First-principles data

- LiSr$_2$TcO$_6$ (P2$_1$/c): r2SCAN lithium electric field gradient (V$_{zz}$) 0.02 ×10²¹ V/m², η of the EFG at Li 0.11, absolute value of eQV_zz/h at the lithium nucleus 0.020 MHz, highest NQR transition frequency for Li 0.010 MHz, strontium electric field gradient (V$_{zz}$) -2.69 ×10²¹ V/m², η of the EFG at Sr 0.59
- RhTi$_3$S$_6$ (R$\bar{3}$): r2SCAN rhodium electric field gradient (V$_{zz}$) 1.79 ×10²¹ V/m², η of the EFG at Rh 0.00, sulfur electric field gradient (V$_{zz}$) 6.13 ×10²¹ V/m², η of the EFG at S 0.24, absolute value of eQV_zz/h at the sulfur nucleus 10.3 MHz, highest NQR transition frequency for S 5.20 MHz
- Ca$_2$Cu$_2$Al$_3$ (C2/m): r2SCAN calcium electric field gradient (V$_{zz}$) -2.59 ×10²¹ V/m², η of the EFG at Ca 0.81, absolute value of eQV_zz/h at the calcium nucleus 2.56 MHz, highest NQR transition frequency for Ca 0.509 MHz, copper electric field gradient (V$_{zz}$) 1.53 ×10²¹ V/m², η of the EFG at Cu 0.73
- C$_{13}$H$_{15}$O$_4$P (P2$_1$): r2SCAN+rVV10 phosphorus electric field gradient (V$_{zz}$) 4.35 ×10²¹ V/m², η of the EFG at P 0.90
- KScGeSe3 (P21/m): r2SCAN+rVV10 potassium electric field gradient (V$_{zz}$) -1.43 ×10²¹ V/m², η of the EFG at K 0.05, absolute value of eQV_zz/h at the potassium nucleus 2.09 MHz, highest NQR transition frequency for K 1.04 MHz, scandium electric field gradient (V$_{zz}$) -0.34 ×10²¹ V/m², η of the EFG at Sc 0.34
- Bi$_{25}$TiO$_{39}$ (P1): r2SCAN+U titanium electric field gradient (V$_{zz}$) -1.23 ×10²¹ V/m², η of the EFG at Ti 0.63, absolute value of eQV_zz/h at the titanium nucleus 7.37 MHz, highest NQR transition frequency for Ti 1.51 MHz
- Li$_2$PbCdO$_4$ (I$\bar{4}$2m): r2SCAN cadmium electric field gradient (V$_{zz}$) 8.44 ×10²¹ V/m², η of the EFG at Cd 0.00, oxygen electric field gradient (V$_{zz}$) 10.9 ×10²¹ V/m², η of the EFG at O 0.52, absolute value of eQV_zz/h at the oxygen nucleus 6.72 MHz, highest NQR transition frequency for O 1.93 MHz
- LiTlPbCl6 (P-31c): r2SCAN+rVV10 lead electric field gradient (V$_{zz}$) -0.80 ×10²¹ V/m², η of the EFG at Pb 0.00, chlorine electric field gradient (V$_{zz}$) 13.1 ×10²¹ V/m², η of the EFG at Cl 0.59, absolute value of eQV_zz/h at the chlorine nucleus 25.9 MHz, highest NQR transition frequency for Cl 13.7 MHz